Simulation summary

clean β-Ga2O3(010) surface, reaction Ga(acnac)3* + 3 H* (on O) → Ga vacancy holding 3 H + Ga(acnac)3(g) (acnac = 4-iminopent-2-en-2-olate) at a top Ga atom (originally bonded to 3 O), 1.37 nm² cell; RPBE//r2SCAN+rVV10 (remark: not checked against measurements; a state may be metastable; crowded by its periodic images; the surface is metastable, as it has a lower form); desorption energy (E_des) of the etch product -0.28 eV
Si–N acid hydrolysis with H3O⁺(aq) at Si(OH)2-NH in cyclo-Si(OH)2NH(SiH2NH)2 (Si3N4 cluster model), 3 further explicit waters, etchant at 1 mol/L, an alternative to the lowest path found, associative path; LC-ωPBE-D3(BJ)/SMD//B3LYP-D4 (remark: this method missed its lab check; ωB97M-V's Si-N barriers are far below those from measured etch rates); effective activation Gibbs energy at 25 °C (maximum rise above the lowest preceding minimum, reactants included) 43.2 kJ mol⁻¹
GeSi3 (P-4m2), Cu on Si's site, an ordered alloy, on the 2g site with 2 Si + 2 Ge neighbours at a mean 2.38 Å; HSE06 (remark: this charge state isn't settled); dNN(Cu–Si) at q = +1 2.28 Å; off-center distance of the Cu dopant, charge state +1 0.19 Å
6-atom manganese cluster on the (111) surface of copper, lowest flat-lying form; r2SCAN+rVV10; minimum Mn–Mn distance within the cluster 2.68 Å; closest contact with a surface Cu atom 2.41 Å; total Bader charge of the cluster 2.04 e; sum of the Hirshfeld spin moments of the cluster atoms 0.2 μB; cluster–support adhesion energy, E_adh (gas-phase cluster fixed in the adsorbed geometry as reference, positive for binding) 11.62 eV
C (Fd-3m), interstitial C next to interstitial C, charge +1, C2h symmetry, local vibrational mode: the 3rd highest of 5 found about its light atoms, shared by the defect's C and C; RPBE at r2SCAN's lattice (remark: the defect has a further local mode, which wasn't calculated); harmonic vibrational wavenumber 1745 1/cm
Ta (Im-3m), (320) surface, unreconstructed, vicinal to (110); LDA on rescaled PBEsol geometries (remark: not checked against measurements); surface energy per unit area 2.81 J m⁻²; vs experiment: Ta (Im-3m): mean surface energy = 2.5 J/m² (solid-vapor, at the melting point)
free-standing wz-AlN(11-20) (bulk space group P6_3mc, thickness of 10 cation layers), with 1 HF taken up on each face per 27 Å² cell; r2SCAN+rVV10 (remark: not checked against measurements; sensitive to the arrangement of H); magnitude of the vacuum-level step across the film 0.01 eV; ΔIP vs. bare film (bulk VBM reference, mean of both surfaces) 1.09 eV
rhombohedral YOF (#166), interstitial Cu atom (Cu_i); r2SCAN (remark: the spin is unsure; a lower state may be missing); no. of unpaired electrons for defect charge +3 0.0; no. of unpaired electrons for defect charge +2 1; no. of unpaired electrons for defect charge +1 0.0; no. of unpaired electrons for defect charge -1 0.0; local magnetic moment on the Cu atom in charge state +2, within its PAW sphere 0.63 μB